{"formula": "GaB2As3", "sg": "Imm2", "case": "+1% biaxial strain in the (001) plane, other dimensions held", "xc": "PET-OMat-S (machine-learned potential)", "remark": "without LO-TO splitting", "ω_max(Γ) [cm-1]": 607}